First-principles data

* amorphous In-Zn mixed oxide with a molar In-to-Zn ratio of 2:1, In atom (bonded to 5 O; to 6 O without the defect; 2.48 Å from the defect) at an O vacancy (charge 0; the missing O was bonded to 3 In; nearest metals In at 1.7 Å, In at 2.3 Å, In at 2.5 Å, In at 3.0 Å and In at 3.2 Å): r2SCAN meta-GGA (remark: such values missed their lab check, which had only other elements; a learned potential made the glass; the structure isn't a minimum in HSE06) ¹¹⁵In C_Q -304 MHz, quadrupole asymmetry parameter η 0.68
* non-crystalline In–Ga–Zn oxide with [In]:[Ga]:[Zn] = 1:2:1, In atom (bonded to 6 O; to 5 O without the defect; 3.78 Å from the defect) at interstitial H (charge -1; as H on metal; nearest metals Zn at 1.6 Å, Ga at 1.8 Å, Ga at 2.6 Å, Ga at 3.2 Å and In at 3.2 Å): r2SCAN meta-GGA (remark: such values missed their lab check, which had only other elements; a learned potential made the glass; usually not the lowest form at this charge; includes a lasting rearrangement of the glass; the sign means little, as η is near 1) ¹¹⁵In C_Q -248 MHz, quadrupole asymmetry parameter η 0.99
* amorphous In-Ga mixed oxide with a molar In-to-Ga ratio of 1:2, In atom (bonded to 6 O; 3.67 Å from the defect) at interstitial H (charge -1; as a hydroxyl; nearest metals Ga at 2.5 Å, Ga at 2.5 Å, Ga at 2.5 Å, Ga at 2.6 Å and In at 2.8 Å): HSE06 on r2SCAN geometries (remark: such values missed their lab check, which had only other elements; a learned potential made the glass; metals trap two of the electrons, and in HSE06 such forms are almost never as stable as charge +1; includes a lasting rearrangement of the glass) ¹¹⁵In C_Q -173 MHz
* amorphous In-Ga mixed oxide with a molar In-to-Ga ratio of 2:1, In atom (bonded to 5 O; to 6 O without the defect; 3.73 Å from the defect) at an O vacancy (charge +2; the missing O was bonded to 2 In and 1 Ga; nearest metals Ga at 2.0 Å, In at 2.3 Å, In at 2.6 Å, Ga at 2.9 Å and Ga at 3.7 Å): r2SCAN meta-GGA (remark: such values missed their lab check, which had only other elements; a learned potential made the glass) ¹¹⁵In C_Q 287 MHz, quadrupole asymmetry parameter η 0.61
* non-crystalline In–Ga–Zn oxide with [In]:[Ga]:[Zn] = 2:1:1, In atom (bonded to 6 O at 2.11 to 2.23 Å), quenched sample no. 8, free of defects: LAK on r2SCAN geometries (remark: such values missed their lab check, which had only other elements; a learned potential made the glass; the sign means little, as η is near 1) ¹¹⁵In C_Q -145 MHz
* non-crystalline In–Ga–Zn oxide with [In]:[Ga]:[Zn] = 4:1:1, In atom (bonded to 5 O; 1.79 Å from the defect) at an O vacancy with one H 3.5 Å away (charge -1; as H on metal; the missing O was bonded to 2 In and 1 Ga; the metals nearest to the vacant site are In at 1.7 Å, In at 1.8 Å, In at 2.1 Å, In at 3.0 Å and In at 3.6 Å): HSE06 on r2SCAN geometries (remark: such values missed their lab check, which had only other elements; a learned potential made the glass; it may ionize in a larger cell; metals trap two of the electrons, and in HSE06 such forms are almost never as stable as charge +1) ¹¹⁵In C_Q 129 MHz
* non-crystalline In–Ga–Zn oxide with [In]:[Ga]:[Zn] = 3:2:1, In atom (bonded to 6 O; 2.89 Å from the defect) at interstitial H (charge +1; as a hydroxyl; nearest metals Ga at 2.4 Å, Zn at 2.4 Å, Zn at 2.6 Å, In at 2.6 Å and In at 2.7 Å): r2SCAN meta-GGA (remark: such values missed their lab check, which had only other elements; a learned potential made the glass) ¹¹⁵In C_Q 150 MHz, quadrupole asymmetry parameter η 0.65
* amorphous In-Ga-Zn oxide (In:Ga:Zn = 1:3:6), In atom (neighbours O at 2.10, 2.11, 2.15 and 2.19 Å; H at 1.90 Å; nearest metal Zn at 3.22 Å; 1.9 Å from the defect) at an O vacancy holding two H (charge +2; as one H on metal and a hydroxyl; the missing O was bonded to 3 In and 1 Zn; nearest metals In at 2.2 Å, In at 2.4 Å, Zn at 2.5 Å, In at 3.1 Å and In at 3.2 Å): r2SCAN meta-GGA (remark: such values missed their lab check, which had only other elements; a learned potential made the glass; the sign means little, as η is near 1) ¹¹⁵In C_Q -160 MHz, quadrupole asymmetry parameter η 0.91
* amorphous In-Zn mixed oxide with a molar In-to-Zn ratio of 5:1, In atom (bonded to 6 O; 3.73 Å from the defect) at interstitial H (charge -1; as H on metal; nearest metals In at 1.9 Å, In at 1.9 Å, In at 3.2 Å, In at 3.2 Å and In at 3.5 Å): r2SCAN meta-GGA (remark: such values missed their lab check, which had only other elements; a learned potential made the glass; usually not the lowest form at this charge; includes a lasting rearrangement of the glass) ¹¹⁵In C_Q -222 MHz, quadrupole asymmetry parameter η 0.60
* amorphous In-Zn oxide (In:Zn = 1:2), In atom (bonded to 6 O; 2.81 Å from the defect) at interstitial H (charge -1; as H on metal; nearest metals Zn at 1.7 Å, Zn at 2.0 Å, In at 2.0 Å, In at 2.8 Å and Zn at 3.3 Å): r2SCAN meta-GGA (remark: such values missed their lab check, which had only other elements; a learned potential made the glass; it may ionize in a larger cell; usually not the lowest form at this charge) ¹¹⁵In C_Q -99 MHz, quadrupole asymmetry parameter η 0.55
* amorphous In-Zn mixed oxide with a molar In-to-Zn ratio of 1:1, In atom (bonded to 5 O; 2.59 Å from the defect) at interstitial H (charge +1; as a hydroxyl; nearest metals Zn at 2.3 Å, Zn at 2.3 Å, Zn at 2.6 Å, In at 2.6 Å and In at 2.8 Å): LAK on r2SCAN geometries (remark: such values missed their lab check, which had only other elements; a learned potential made the glass) ¹¹⁵In C_Q -266 MHz
* non-crystalline InGaZnO₄ formed by cooling at 270 kelvin per picosecond, In atom (bonded to 5 O; 3.80 Å from the defect) at an O vacancy with one H 2.3 Å away (charge -1; as H on metal; the missing O was bonded to 2 In and 2 Zn; the metals nearest to the vacant site are Zn at 1.6 Å, In at 1.8 Å, Zn at 1.9 Å, In at 2.3 Å and Ga at 3.4 Å): LAK on r2SCAN geometries (remark: such values missed their lab check, which had only other elements; a learned potential made the glass; it may ionize in a larger cell; metals trap two of the electrons, and in HSE06 such forms are almost never as stable as charge +1) ¹¹⁵In C_Q 311 MHz
* non-crystalline In–Ga–Zn oxide with [In]:[Ga]:[Zn] = 3:1:2, In atom (with a share of the trapped electrons; neighbours O at 2.08, 2.09, 2.14 and 2.14 Å; H at 1.98 Å; nearest metal Zn at 3.11 Å; 1.98 Å from the defect) at an O vacancy with one H 3.3 Å away (charge -1; as H on metal; the missing O was bonded to 3 In and 1 Zn; the metals nearest to the vacant site are In at 1.7 Å, In at 2.1 Å, In at 2.5 Å, In at 2.7 Å and Zn at 3.7 Å): HSE06 on r2SCAN geometries (remark: such values missed their lab check, which had only other elements; a learned potential made the glass; it may ionize in a larger cell; metals trap two of the electrons, and in HSE06 such forms are almost never as stable as charge +1) ¹¹⁵In C_Q -144 MHz, quadrupole asymmetry parameter η 0.48
* non-crystalline In–Ga–Zn oxide with [In]:[Ga]:[Zn] = 2:1:2, In atom (bonded to 5 O; 3.11 Å from the defect) at interstitial H (charge +1; as a hydroxyl; nearest metals Zn at 2.5 Å, In at 2.6 Å, In at 2.7 Å, Zn at 2.9 Å and In at 3.1 Å): HSE06 on r2SCAN geometries (remark: such values missed their lab check, which had only other elements; a learned potential made the glass) ¹¹⁵In C_Q 169 MHz
* amorphous In-Ga mixed oxide with a molar In-to-Ga ratio of 3:1, In atom (bonded to 5 O at 2.01 to 2.34 Å), quenched sample no. 5, free of defects: r2SCAN with semicore states (remark: such values missed their lab check, which had only other elements; a learned potential made the glass) ¹¹⁵In C_Q -368 MHz
* non-crystalline In–Ga–Zn oxide with [In]:[Ga]:[Zn] = 1:4:1, In atom (bonded to 5 O; 3.93 Å from the defect) at an O vacancy (charge +2; the missing O was bonded to 2 Ga and 1 Zn; nearest metals Ga at 2.3 Å, Zn at 2.4 Å, Ga at 2.6 Å, Ga at 3.5 Å and Ga at 3.6 Å): HSE06 on r2SCAN geometries (remark: such values missed their lab check, which had only other elements; a learned potential made the glass) ¹¹⁵In C_Q -230 MHz
* amorphous In-Ga mixed oxide with a molar In-to-Ga ratio of 1:1, In atom (bonded to 6 O at 2.00 to 2.60 Å), quenched sample no. 8, free of defects: r2SCAN with semicore states (remark: such values missed their lab check, which had only other elements; a learned potential made the glass) ¹¹⁵In C_Q -438 MHz
* non-crystalline In–Ga–Zn oxide with [In]:[Ga]:[Zn] = 5:1:6, In atom (bonded to 5 O; 2.49 Å from the defect) at an O vacancy holding one H (charge +1; as H on metal; the missing O was bonded to 2 In and 1 Ga; nearest metals Ga at 1.8 Å, In at 2.5 Å, In at 2.5 Å, Zn at 3.2 Å and In at 3.6 Å): r2SCAN meta-GGA (remark: such values missed their lab check, which had only other elements; a learned potential made the glass) ¹¹⁵In C_Q -273 MHz, quadrupole asymmetry parameter η 0.25
* non-crystalline In–Ga–Zn oxide with [In]:[Ga]:[Zn] = 3:1:1, In atom (bonded to 6 O; to 5 O without the defect; 3.71 Å from the defect) at an O vacancy holding one H (charge -1; as H on metal; the missing O was bonded to 2 In and 1 Ga; nearest metals In at 2.0 Å, Ga at 2.2 Å, In at 2.3 Å, In at 3.4 Å and Ga at 3.6 Å): HSE06 on r2SCAN geometries (remark: such values missed their lab check, which had only other elements; a learned potential made the glass; metals trap two of the electrons, and in HSE06 such forms are almost never as stable as charge +1) ¹¹⁵In C_Q 303 MHz
* non-crystalline In–Ga–Zn oxide with [In]:[Ga]:[Zn] = 2:1:3, In atom (bonded to 6 O; 3.25 Å from the defect) at interstitial H (charge -1; as H on metal; nearest metals Zn at 1.7 Å, Zn at 1.7 Å, Zn at 2.5 Å, Zn at 2.7 Å and In at 3.0 Å): HSE06 on r2SCAN geometries (remark: such values missed their lab check, which had only other elements; a learned potential made the glass; usually not the lowest form at this charge; includes a lasting rearrangement of the glass) ¹¹⁵In C_Q 109 MHz
* amorphous In-Ga mixed oxide with a molar In-to-Ga ratio of 1:5, In atom (neighbours O at 2.11, 2.14, 2.16, 2.24, 2.34 and 2.36 Å; nearest metal Ga at 3.14 Å; 3.28 Å from the defect) at interstitial H (charge +1; as a hydroxyl; nearest metals Ga at 2.3 Å, Ga at 2.5 Å, In at 2.8 Å, Ga at 2.8 Å and In at 3.3 Å): LAK on r2SCAN geometries (remark: such values missed their lab check, which had only other elements; a learned potential made the glass; includes a lasting rearrangement of the glass) ¹¹⁵In C_Q 246 MHz, quadrupole asymmetry parameter η 0.77
* non-crystalline In–Ga–Zn oxide with [In]:[Ga]:[Zn] = 5:1:3, In atom (bonded to 5 O at 2.09 to 2.18 Å), quenched sample no. 5, free of defects: LAK on r2SCAN geometries (remark: such values missed their lab check, which had only other elements; a learned potential made the glass) ¹¹⁵In C_Q 240 MHz
* non-crystalline In–Ga–Zn oxide with [In]:[Ga]:[Zn] = 10:1:1, In atom (bonded to 6 O at 2.08 to 2.26 Å), quenched sample no. 5, free of defects: r2SCAN with semicore states (remark: such values missed their lab check, which had only other elements; a learned potential made the glass) ¹¹⁵In C_Q -193 MHz
* amorphous In-Ga-Zn oxide (In:Ga:Zn = 2:3:1), In atom (neighbours O at 2.09, 2.14, 2.16, 2.21 and 2.47 Å; H at 1.96 Å; nearest metal Zn at 2.97 Å; 1.96 Å from the defect) at interstitial H (charge -1; as H on metal; nearest metals In at 2.0 Å, In at 2.0 Å, Ga at 2.6 Å, Zn at 3.2 Å and In at 3.3 Å): HSE06 on r2SCAN geometries (remark: such values missed their lab check, which had only other elements; a learned potential made the glass; usually not the lowest form at this charge) ¹¹⁵In C_Q 217 MHz, quadrupole asymmetry parameter η 0.44